Computed values

formula & case & functional & remark & estimated outward kinetic energy E_k retained by GaH after ejection by a recoil of 9.915 eV [eV] & estimated outward kinetic energy E_k retained by GaH after ejection by a recoil of 10.46 eV [eV] & estimated outward kinetic energy E_k retained by GaH after ejection by a recoil of 11.04 eV [eV] \\
\hline
GaN(0001), with H on three in four of the top Ga atoms & recoil ejection of GaH from the surface, recoil group: whole GaH, direction: outward normal, Ga-N bonds to surface: 3, depth of group's Ga below highest atom: 1.55 Å, cell: 1.05 nm², temperature: 0 K & r2SCAN molecular dynamics & not checked against measurements & 0.19 & 0.54 & 1.08 \\